First-principles data

formula & space group & case & functional & calculated energy gap [eV] & experiment \\
\hline
Ag2RbKO4 & Amm2 & at a pressure of 5 GPa & DFT-PBEsol & 0.86 & - \\
VClBr3 & Pmn2_1 & at a pressure of 4 GPa & SCAN+rVV10 & 0.26 & - \\
HgAg4Sr & P-6m2 & - & DFT-HSE06 & 0.00 & - \\
Zn3Cd2Te5 & I-4m2 & +3.6% shear deformation between [100] and [001] & r2SCAN+SOC & 1.11 & Cd0.4Zn0.6Te (alloy, zincblende, F-43m): optical gap 1.7 eV (film, direct, thermally evaporated, annealed at 400 C in Ar, UV-VIS-NIR spectroscopy) \\
N2SeS2O2 & C2/c & at a pressure of 1 GPa & DD-RSH-CAM & 3.11 & - \\
K2FCl & R-3m & - & DFT-PBEsol & 4.94 & - \\
antimony tribromide (SbBr3) & P-1 & at a pressure of 3 GPa & HSE06+D3(BJ) & 2.61 & - \\
Zn3Cu2 & R-3m & - & DFT-HSE06 & 0.00 & - \\